Computed values

* amorphous ternary oxide containing indium and zinc in a mole ratio of 5 to 1, O atom (bonded to 1 In and 2 Zn; 3.92 Å from the defect) at an O vacancy holding two H (charge +2; as one H on metal and a hydroxyl; the missing O was bonded to 3 In; nearest metals In at 1.9 Å, In at 2.2 Å, In at 2.7 Å, In at 3.1 Å and In at 3.3 Å): HSE06 on r2SCAN geometries (remark: such values missed their lab check; a learned potential made the glass) C_Q(¹⁷O) 4.30 MHz